Simulation summary

| Compound | Space group | System | Functional | Result |
|---|---|---|---|---|
| K$_2$In$_2$Si$_3$GeO$_{12}$ | P1 | - | DFT-PBEsol | transverse speed of sound in a polycrystal 3.497 km/s; elastic Debye temperature 498.3 K |
| Bi$_4$Sb$_2$S$_3$ | P$\bar{3}$m1 | +1.5% biaxial strain in the (0001) plane | r2SCAN+D3(BJ) | lowest optical phonon at the zone centre (negative if imaginary) -67.75 cm⁻¹ |
| ZnInAlSeTe$_3$ | P1 | - | DFT-HSE06 | volume 31.0 Å³ per atom |
| Mg$_2$AsN$_3$ | Cmc2$_1$ | - | PET-OMAD-S (machine-learned potential) | shear modulus (Hill average) 66.65 GPa; Young's modulus (Hill average) 171.4 GPa; highest zone-centre vibration of the computed cell 812.5 cm⁻¹; Poisson's ratio (Hill average) 0.286; longitudinal speed of sound in a polycrystal 7.689 km/s; transverse speed of sound in a polycrystal 4.210 km/s |